Computed values

At the r²SCAN+rVV10 level, a full inhibitor layer of bis(dimethylamino)dimethylsilane (bound by SiMe2(NMe2)2 → SiC4H12N* + C2H6N*) on bare C54-TiSi2(001) (1.57 nm² cell, 1.3 molecules per nm²) (remark: the slab has a lower form) shows a mean length of the Si-Si bonds to the surface of 2.34 Å, a mean d(N-Ti) of the bonds to the surface of 2.30 Å, a mean Q<sub>Bader</sub> of a molecule's largest adsorbed fragment of -0.30 e and a Δμ<sub>z</sub> of the cell relative to the uninhibited surface, with z along the outward normal and positive meaning positive end outward of 0.78 e Å.